First-principles data

1. N2H4 adsorbed on silanol-terminated α-quartz SiO2(0001), 9.7 geminal Si–OH nm⁻², coverage 0.70 × 10¹⁴ cm⁻², molecular state: HSE06-D3//r2SCAN+rVV10 (remark: the same calculation in r2SCAN+rVV10 missed its lab check) adsorption energy (negative if bound) -0.69 eV